First-principles data

revPBE run on TiTaMo4 (P2/m), +1.5% biaxial strain in the (001) plane, other dimensions held finished: electronic density of states near the Fermi level (within about 0.2 eV) = 0.826 states/eV per atom
GGA-PBEsol run on AlCuAg (C2/m, no. 12), under biaxial strain of +3% in the (001) plane finished: electronic density of states near the Fermi level (within about 0.2 eV) = 0.240 states/eV per atom, mean biaxial stress (tension positive) = -0.038 GPa
GGA-PBEsol run on Au3Y (Pm-3m, no. 221) finished: electronic density of states near the Fermi level (within about 0.2 eV) = 0.530 states/eV per atom, average electron speed at the Fermi level = 6.977 10⁵ m/s
GGA-PBE run on NiZrSi2 (Pmn2_1, no. 31), +1.6% biaxial strain parallel to (001), zero out-of-plane strain finished: electronic density of states near the Fermi level (within about 0.2 eV) = 0.295 states/eV per atom, energy relative to the unstrained structure = 7.888 meV/atom, mean biaxial stress (tension positive) = 5.481 GPa
GGA-PBEsol run on Ti3NbSi4 (Pmmm, no. 47) finished: electronic density of states near the Fermi level (within about 0.2 eV) = 0.586 states/eV per atom
GGA-PBE run on Ag3Cu2NiSn2 (R3m), at 4 GPa finished: electronic density of states near the Fermi level (within about 0.2 eV) = 0.352 states/eV per atom
RPBE run on LaMn2SbBi (P3m1, no. 156) finished: electronic density of states near the Fermi level (within about 0.2 eV) = 0.577 states/eV per atom, spin polarisation of the electronic states near the Fermi level = 6.64 %, maximum spin magnetic moment on a single atom = 3.488 μB
GGA-PBEsol run on In3GaSbBi3 (Pmm2) (remark: doubtful) finished: electronic density of states near the Fermi level (within about 0.2 eV) = 0.303 states/eV per atom
r2SCAN+D3(BJ) run on GaAuSSe (Cm, no. 8), under biaxial strain of -0.5% in the (001) plane (remark: doubtful) finished: electronic density of states near the Fermi level (within about 0.2 eV) = 0.088 states/eV per atom
GGA-PBEsol run on WMo2N3 (P-6m2, no. 187), constrained to the Mo2CrN3 lattice finished: electronic density of states near the Fermi level (within about 0.2 eV) = 0.479 states/eV per atom
GGA-PBE run on CSi7 (Pm), -4.5% uniaxial strain along [100] finished: electronic density of states near the Fermi level (within about 0.2 eV) = 0.094 states/eV per atom, energy relative to the unstrained structure = 27.72 meV/atom, axial stress under uniaxial loading (tensile positive) = -11.10 GPa
GGA-PBE run on L10 AuCu finished: electronic density of states near the Fermi level (within about 0.2 eV) = 0.290 states/eV per atom
r²SCAN run on Ti3LiS6 (P-3m1, no. 164) finished: electronic density of states near the Fermi level (within about 0.2 eV) = 0.344 states/eV per atom
TPSS run on hcp Hf (P6_3/mmc, no. 194) finished: electronic density of states near the Fermi level (within about 0.2 eV) = 0.777 states/eV per atom
r²SCAN run on Ni2Pd2SiGe3 (Pm, no. 6), uniaxially strained by -1.5% along [100] finished: electronic density of states near the Fermi level (within about 0.2 eV) = 0.351 states/eV per atom, energy relative to the unstrained structure = 1.846 meV/atom, axial stress under uniaxial loading (tensile positive) = -2.519 GPa
r²SCAN run on Al2Ni3Mn (P4/mmm, no. 123), uniaxially strained by -1.5% along [100] finished: electronic density of states near the Fermi level (within about 0.2 eV) = 0.482 states/eV per atom, spin polarisation of the electronic states near the Fermi level = -26.52 %, maximum spin magnetic moment on a single atom = 3.748 μB